{"formula": "a 2-atom Sb cluster on monolayer WSe2", "case": "lowest flat-lying form", "xc": "r2SCAN+rVV10", "shortest Sb-Sb distance in the cluster [angstrom]": 2.49, "shortest distance to a surface Se atom [angstrom]": 3.71, "Bader net charge on the supported cluster (positive = electron-deficient) [e]": 0.04, "net spin magnetisation of the cluster by Hirshfeld partitioning [μ_B]": 0.0, "cluster–support adhesion energy, E_adh (gas-phase cluster fixed in the adsorbed geometry as reference, positive for binding) [eV]": 0.34}